Mg2NiO3 (P-3m1, trigonal), (11-20)-oriented surface, film 7.5 angstroms in thickness by HSE06 -> largest single-site spin moment (m_max) 1.737 μB
Fe3GaSn2 (P6/mmm, hexagonal), neutral Fe-site vacancy, supercell of 36 atoms by PBEsol (remark: doubtful: the moment doesn't fit the electron count, so bands are partly filled on this k-mesh) -> total spin moment m_s of the cell 1.403 μB, largest single-site spin moment (m_max) 2.123 μB
Co3Pd2Ni3 (R3m, rhombohedral), (11-20)-oriented surface, film 5.1 angstroms in thickness by r2SCAN -> E_surf 2.0 J m-2
Zr2AuB2 (Cmmm, orthorhombic) by r2SCAN -> length of lattice vector a 3.136 Å, lattice parameter b 13.41 Å, lattice constant c 3.398 Å